DFT results

Calculations on interstitial H (charge 0; with a neutral H atom or a hole on O) in InGaZnO<sub>4</sub> (amorphous, low density, 5.53 g/cm³) with HSE06 on r2SCAN geometries (remark: not checked against measurements; a learned potential made the glass; such forms are almost never the stable ones; most sites ionize in HSE06) yield a standard deviation of the whole ESR pattern from In, Ga and H hyperfine splittings (mean over 10 sites) of 19.3 mT, a standard deviation of the whole ESR pattern from In, Ga and H hyperfine splittings (lowest of 10 sites) of 12.2 mT, a standard deviation of the whole ESR pattern from In, Ga and H hyperfine splittings (highest of 10 sites) of 32.8 mT and a scatter (1σ) of the standard deviation of the whole ESR pattern from In, Ga and H hyperfine splittings (over 10 sites) of 6.5 mT.
Calculations on an O vacancy (charge +1; the missing O was bonded to 2 In, 1 Ga and 1 Zn; nearest metals Ga at 2.1 Å, In at 2.2 Å, In at 2.5 Å, Zn at 2.5 Å and In at 3.5 Å) in amorphous In-Ga-Zn-O (In:Ga:Zn = 5:1:3) with r2SCAN meta-GGA (remark: not checked against measurements; a learned potential made the glass; the structure isn't a minimum in HSE06; it may ionize in a larger cell; this form is never the stable one in HSE06) yield a standard deviation of the whole ESR pattern from In, Ga and H hyperfine splittings of 91.7 mT, a standard deviation of the whole ESR pattern from In, Ga and H hyperfine splittings (without the nucleus that adds most) of 50.2 mT and a participation ratio of the spin (as a share of a cell of about 170 atoms) of 0.113.
Calculations on an O vacancy (charge +1; the missing O was bonded to 3 Ga; nearest metals Ga at 1.7 Å, Ga at 1.7 Å, Zn at 3.1 Å, Ga at 3.3 Å and Zn at 3.3 Å) in amorphous In-Ga-Zn-O (In:Ga:Zn = 1:3:2) with HSE06 on r2SCAN geometries (remark: not checked against measurements; a learned potential made the glass; this form is never the stable one in HSE06) yield a standard deviation of the whole ESR pattern from In, Ga and H hyperfine splittings of 80.5 mT, a standard deviation of the whole ESR pattern from In, Ga and H hyperfine splittings (without the nucleus that adds most) of 12.4 mT and a participation ratio of the spin (as a share of a cell of about 170 atoms) of 0.036.
With r2SCAN meta-GGA, we obtain for an O vacancy (charge +1; the missing O was bonded to 2 In and 2 Ga; nearest metals Ga at 1.8 Å, In at 2.5 Å, Ga at 2.6 Å, In at 2.8 Å and Ga at 3.4 Å) in amorphous indium gallium oxide with an atomic In:Ga ratio of 2:1 (remark: not checked against measurements; a learned potential made the glass; it may ionize in a larger cell; this form is never the stable one in HSE06) a standard deviation of the whole ESR pattern from In, Ga and H hyperfine splittings of 106.3 mT, a standard deviation of the whole ESR pattern from In, Ga and H hyperfine splittings (without the nucleus that adds most) of 28.6 mT and a participation ratio of the spin (as a share of a cell of about 180 atoms) of 0.029.
With r2SCAN meta-GGA, we obtain for an O vacancy (charge +1; the missing O was bonded to 2 In and 2 Ga; nearest metals Ga at 1.9 Å, In at 2.3 Å, Ga at 2.5 Å, In at 2.8 Å and In at 3.6 Å) in amorphous In-Ga-Zn-O (In:Ga:Zn = 2:3:1) (remark: not checked against measurements; a learned potential made the glass; it may ionize in a larger cell; this form is never the stable one in HSE06) a standard deviation of the whole ESR pattern from In, Ga and H hyperfine splittings of 79.8 mT, a standard deviation of the whole ESR pattern from In, Ga and H hyperfine splittings (without the nucleus that adds most) of 38.1 mT and a participation ratio of the spin (as a share of a cell of about 170 atoms) of 0.041.
With HSE06 on r2SCAN geometries, we obtain for an O vacancy (charge +1; the missing O was bonded to 3 Ga; nearest metals Ga at 1.8 Å, Ga at 1.8 Å, Ga at 2.0 Å, Ga at 3.3 Å and Ga at 3.5 Å) in amorphous indium gallium oxide with an atomic In:Ga ratio of 1:5 (remark: not checked against measurements; a learned potential made the glass; this form is never the stable one in HSE06) a standard deviation of the whole ESR pattern from In, Ga and H hyperfine splittings of 89.3 mT, a standard deviation of the whole ESR pattern from In, Ga and H hyperfine splittings (without the nucleus that adds most) of 10.6 mT and a participation ratio of the spin (as a share of a cell of about 180 atoms) of 0.030.
With HSE06 on r2SCAN geometries, we obtain for an O vacancy (charge +1; the missing O was bonded to 1 Ga and 2 Zn; nearest metals Ga at 1.8 Å, Zn at 2.0 Å, Zn at 2.4 Å, Zn at 3.5 Å and Zn at 3.7 Å) in amorphous In-Ga-Zn-O (In:Ga:Zn = 1:1:2) (remark: not checked against measurements; a learned potential made the glass; this form is never the stable one in HSE06) a standard deviation of the whole ESR pattern from In, Ga and H hyperfine splittings of 59.7 mT, a standard deviation of the whole ESR pattern from In, Ga and H hyperfine splittings (without the nucleus that adds most) of 8.6 mT and a participation ratio of the spin (as a share of a cell of about 160 atoms) of 0.041.
With LAK on r2SCAN geometries, we obtain for interstitial H (charge 0; with a neutral H atom or a hole on O) in amorphous In-Ga-Zn-O (In:Ga:Zn = 4:1:1) (remark: not checked against measurements; a learned potential made the glass; such forms are almost never the stable ones; most sites ionize in HSE06) a standard deviation of the whole ESR pattern from In, Ga and H hyperfine splittings (mean over 5 sites) of 26.9 mT, a standard deviation of the whole ESR pattern from In, Ga and H hyperfine splittings (lowest of 5 sites) of 16.7 mT, a standard deviation of the whole ESR pattern from In, Ga and H hyperfine splittings (highest of 5 sites) of 42.6 mT and a scatter (1σ) of the standard deviation of the whole ESR pattern from In, Ga and H hyperfine splittings (over 5 sites) of 11.5 mT.
With r2SCAN meta-GGA, we obtain for an O vacancy (charge +1; the missing O was bonded to 3 In and 1 Ga; nearest metals Ga at 1.8 Å, In at 2.4 Å, In at 2.4 Å, In at 2.5 Å and Ga at 3.6 Å) in amorphous In-Ga-Zn-O (In:Ga:Zn = 2:1:2) (remark: not checked against measurements; a learned potential made the glass; this form is never the stable one in HSE06) a standard deviation of the whole ESR pattern from In, Ga and H hyperfine splittings of 93.0 mT, a standard deviation of the whole ESR pattern from In, Ga and H hyperfine splittings (without the nucleus that adds most) of 17.7 mT and a participation ratio of the spin (as a share of a cell of about 160 atoms) of 0.040.
With LAK on r2SCAN geometries, we obtain for an O vacancy holding one H (charge 0; as H on metal; the missing O was bonded to 2 Ga and 2 Zn; nearest metals Zn at 1.8 Å, Zn at 2.2 Å, Ga at 2.7 Å, Ga at 3.1 Å and Ga at 3.4 Å) in amorphous In-Ga-Zn-O (In:Ga:Zn = 1:3:6) (remark: not checked against measurements; a learned potential made the glass; this form is never the stable one in HSE06) a standard deviation of the whole ESR pattern from In, Ga and H hyperfine splittings of 92.0 mT, a standard deviation of the whole ESR pattern from In, Ga and H hyperfine splittings (without the nucleus that adds most) of 3.9 mT and a participation ratio of the spin (as a share of a cell of about 150 atoms) of 0.042.
With HSE06 on r2SCAN geometries, we obtain for an O vacancy (charge +1; the missing O was bonded to 4 Ga; nearest metals Ga at 1.7 Å, Ga at 2.1 Å, Ga at 2.2 Å, Ga at 2.3 Å and Ga at 3.3 Å) in Ga<sub>2</sub>O<sub>3</sub> in the amorphous phase (remark: not checked against measurements; a learned potential made the glass; this form is never the stable one in HSE06) a standard deviation of the whole ESR pattern from In, Ga and H hyperfine splittings of 110.9 mT, a standard deviation of the whole ESR pattern from In, Ga and H hyperfine splittings (without the nucleus that adds most) of 7.8 mT and a participation ratio of the spin (as a share of a cell of about 180 atoms) of 0.027.
Calculations on an O vacancy holding one H (charge 0; as H on metal; the missing O was bonded to 1 Ga and 3 Zn; nearest metals Zn at 1.7 Å, Zn at 2.0 Å, Ga at 2.2 Å, Zn at 2.7 Å and Ga at 3.3 Å) in amorphous gallium zinc oxide with an atomic Ga:Zn ratio of 1:1 with LAK on r2SCAN geometries (remark: not checked against measurements; a learned potential made the glass; this form is never the stable one in HSE06) yield a standard deviation of the whole ESR pattern from In, Ga and H hyperfine splittings of 60.5 mT, a standard deviation of the whole ESR pattern from In, Ga and H hyperfine splittings (without the nucleus that adds most) of 2.8 mT and a participation ratio of the spin (as a share of a cell of about 160 atoms) of 0.039.
With r2SCAN meta-GGA, we obtain for an O vacancy (charge +1; the missing O was bonded to 3 Ga; nearest metals Ga at 1.8 Å, Ga at 2.3 Å, Ga at 2.7 Å, Ga at 2.9 Å and Ga at 3.0 Å) in amorphous In-Ga oxide (In:Ga = 1:2) (remark: not checked against measurements; a learned potential made the glass; it may ionize in a larger cell; this form is never the stable one in HSE06) a standard deviation of the whole ESR pattern from In, Ga and H hyperfine splittings of 130.2 mT, a standard deviation of the whole ESR pattern from In, Ga and H hyperfine splittings (without the nucleus that adds most) of 26.4 mT and a participation ratio of the spin (as a share of a cell of about 180 atoms) of 0.027.
Calculations on an O vacancy holding one H (charge 0; as H on metal; the missing O was bonded to 2 Ga and 1 Zn; nearest metals Ga at 1.8 Å, Ga at 2.1 Å, Zn at 2.4 Å, Ga at 3.6 Å and Ga at 3.6 Å) in amorphous Ga-Zn oxide (Ga:Zn = 2:1) with HSE06 on r2SCAN geometries (remark: not checked against measurements; a learned potential made the glass; it may ionize in a larger cell; this form is never the stable one in HSE06) yield a standard deviation of the whole ESR pattern from In, Ga and H hyperfine splittings of 154.8 mT, a standard deviation of the whole ESR pattern from In, Ga and H hyperfine splittings (without the nucleus that adds most) of 11.3 mT and a participation ratio of the spin (as a share of a cell of about 170 atoms) of 0.020.
With HSE06 on r2SCAN geometries, we obtain for interstitial H (charge 0; with a neutral H atom or a hole on O) in amorphous indium zinc oxide with an atomic In:Zn ratio of 1:2 (remark: not checked against measurements; a learned potential made the glass; such forms are almost never the stable ones; some sites aren't minima in HSE06; most sites ionize in HSE06) a standard deviation of the whole ESR pattern from In, Ga and H hyperfine splittings (mean over 12 sites) of 21.4 mT, a standard deviation of the whole ESR pattern from In, Ga and H hyperfine splittings (lowest of 12 sites) of 13.6 mT, a standard deviation of the whole ESR pattern from In, Ga and H hyperfine splittings (highest of 12 sites) of 33.4 mT and a scatter (1σ) of the standard deviation of the whole ESR pattern from In, Ga and H hyperfine splittings (over 12 sites) of 6.5 mT.
With LAK on r2SCAN geometries, we obtain for interstitial H (charge 0; as H on metal; nearest metals Zn at 1.9 Å, Ga at 2.2 Å, Ga at 2.8 Å, Ga at 2.9 Å and Ga at 3.0 Å) in amorphous gallium zinc oxide with an atomic Ga:Zn ratio of 5:1 (remark: not checked against measurements; a learned potential made the glass; this form is never the stable one in HSE06) a standard deviation of the whole ESR pattern from In, Ga and H hyperfine splittings of 21.5 mT, a standard deviation of the whole ESR pattern from In, Ga and H hyperfine splittings (without the nucleus that adds most) of 4.3 mT and a participation ratio of the spin (as a share of a cell of about 170 atoms) of 0.024.